[DFT-HSE06] BaMn2O(PO4)2 in C2: maximum absolute site-projected moment within Mn spheres = 3.25 μB
[DFT-r2SCAN] LaRh2Ga2 intermetallic in P4/nmm: bulk modulus = 126 GPa
[DFT-r2SCAN] Ca2WO5 (calcium tungsten oxide) in Pnma: ⟨q_Bader⟩(Ca) = 1.63 e, ⟨q_Bader⟩(W) = 3.13 e, ⟨q_Bader⟩(O) = -1.28 e
[DFT-r2SCAN] VCr14Fe intermetallic in Cmmm: shortest Cr–Cr bond length = 2.55 Å, Cr–Fe nearest-neighbor distance = 2.56 Å, V–Cr nearest-neighbor distance = 2.56 Å
[DFT-r2SCAN] Zr6AgAs2 (zirconium silver arsenide) in P-62m: shear modulus G = 63.1 GPa, Young's modulus = 162 GPa, transverse contraction ratio = 0.28, mass per unit volume = 7.25 g/cm3, inverse volume compressibility = 124 GPa, universal anisotropy index A^U = 0.12
[r2SCAN shifted to the HSE06 gap] RhLi4SbO6 in C2: long-wavelength limit of the optical refractive index n∞ = 1.98, high-frequency dielectric constant ε∞ = 3.93, index of refraction n for 589 nm light = 2.02, Δn (long-wavelength limit) = 0.108, birefringence at 589 nm = 0.121, constringence = 33
[DFT-r2SCAN] RhPt3 intermetallic in I4/mmm: site-averaged Rh spin moment (incl. induced contributions) = 0.93 μB
[DFT-r2SCAN] ScY3C2Te2 in P3m1: unscreened Drude plasma frequency ħω_p = 1.72 eV, lowest unscreened intraband plasma energy over electric-field directions = 1.10 eV, ħω of the lowest plasmon = 16.13 eV, solar absorptance of an opaque sample = 64 %, visible light transmission (VLT) through a 10 nm film = 36 %, hyperbolic window width = 0.00 eV
[DFT-r2SCAN] SrPd2Zn2 intermetallic in I4/mmm: ε1 at 633 nm = -10, imaginary relative permittivity (2nk) at 633 nm = 9.7
[r2SCAN+U] Rb2KVF6 (rubidium potassium vanadium fluoride) in C2/m: energy above hull (E_hull) = 0.0 meV atom⁻¹, mass per unit volume = 3.58 g/cm3; vs measured: Rb2KVF6 (elpasolite, Fm-3m): density 3.59 g/cm³ (powder)
[DFT-r2SCAN] Sr3Ca4Sn3N2 (strontium calcium tin nitride) in Cmmm: Ca–N nearest-neighbor distance = 2.24 Å, Sr–N nearest-neighbor distance = 2.61 Å, shortest Sn–Sn bond length = 3.11 Å, Sr–Sn nearest-neighbor distance = 3.48 Å
[DFT-r2SCAN] AgSb2F11 in I4/mcm: energy above hull (E_hull) = 18 meV atom⁻¹, energy of cohesion = 3.54 eV atom⁻¹, mass per unit volume = 4.25 g/cm3, DFT+SOC formation energy = -2.274 eV atom⁻¹
[DFT-r2SCAN] LiVO2F2 in P21/m: ΔEf = -2.83 eV atom⁻¹
[DFT-r2SCAN] Hf2FeGe in P21/m: bulk modulus = 138 GPa
[DFT-r2SCAN] Mg2Pt3Cu2 intermetallic in Cmmm: number of 5d electrons per platinum atom in filled states = 9.3, EF-referenced center of mass of the occupied Pt 5d partial DOS = -3.15 eV, number of 3d electrons per copper atom in filled states = 9.8, EF-referenced center of mass of the occupied Cu 3d partial DOS = -2.53 eV
[r2SCAN+rVV10] PbAu2Cl8 (lead gold chloride) in I422: occupied Cl 3p band centre relative to the VBM = -1.83 eV
[r2SCAN+rVV10] BeCl2·4H2O in P21/c: ΔE(VB1–VB2) = 0.00 eV
[DFT-r2SCAN] niobium metal (Nb) in P63/mmc: shortest Nb–Nb bond length = 2.67 Å
[DFT-r2SCAN] Na2MgIn intermetallic in F-43m: volume per atom = 25.3 A^3/atom
[DFT-HSE06] C15H12N4O2 in P-1: theoretical energy gap = 2.80 eV
[r2SCAN+rVV10] ZrNiBi intermetallic in Pmma: volume per atom = 22.1 A^3/atom
[DFT-r2SCAN] Hf2InN (hafnium indium nitride) in P63/mmc: bulk modulus = 156 GPa
[r2SCAN+rVV10] Rb3ErSc2Se6 (rubidium erbium scandium selenide) in C2/m: electron effective mass = 0.66 m_e
[DFT-r2SCAN] La2Rh3Ir2B4 (lanthanum rhodium iridium boride) in Fmmm: σ_abs/V for a small spherical nanoparticle in water at λ = 400–700 nm = 15 μm²/μm³, σ_abs/V for a small spherical nanoparticle in water at λ = 700–1350 nm = 4.6 μm²/μm³
[DFT-r2SCAN] Hf2BiAs (hafnium bismuth arsenide) in P63/mmc: bulk modulus = 113 GPa
[DFT-r2SCAN] AgCu5S4 (silver copper sulfide) in Pmmn: ⟨q_Bader⟩(Ag) = 0.42 e, ⟨q_Bader⟩(Cu) = 0.54 e, ⟨q_Bader⟩(S) = -0.78 e
[DFT-r2SCAN] Mg2BN2Br in C2/c: average volume of magnesium atoms by Bader partitioning = 5.8 Å^3, average volume of boron atoms by Bader partitioning = 2.8 Å^3, average volume of nitrogen atoms by Bader partitioning = 21.6 Å^3, average volume of bromine atoms by Bader partitioning = 35.0 Å^3
[DFT-r2SCAN] Ni2Pt3Zn4 intermetallic in C2/m: bare plasma frequency ωpl = 4.67 eV, Fermi velocity vF (rms) = 5.34 ×10⁵ m/s, electrical resistivity times electron MFP = 13.5 ×10⁻¹⁶ Ω m², smallest principal plasma frequency = 4.24 eV, maximum Drude plasma frequency = 5.29 eV, resistivity scaling figure of merit ρλ for the best axis = 11.8 ×10⁻¹⁶ Ω m²
[DFT-r2SCAN] Ti3Mn8In intermetallic in Cm: shortest Mn–Mn bond length = 2.42 Å, shortest Ti–Ti bond length = 2.77 Å, Ti–Mn nearest-neighbor distance = 2.80 Å, Mn–In nearest-neighbor distance = 2.88 Å
[DFT-HSE06] LaAgPb in P63mc: theoretical band-gap energy (incl. SOC) = 0.00 eV
[r2SCAN+rVV10] Ti3OsSe8 in C2/m: Os–Se nearest-neighbor distance = 2.52 Å, Ti–Se nearest-neighbor distance = 2.54 Å
[r2SCAN+rVV10] InRb6P3S14 in C2/c: shear modulus G = 9.9 GPa, Young's modulus = 25.2 GPa, transverse contraction ratio = 0.28, mass per unit volume = 2.93 g/cm3, inverse volume compressibility = 18.6 GPa, universal anisotropy index A^U = 0.37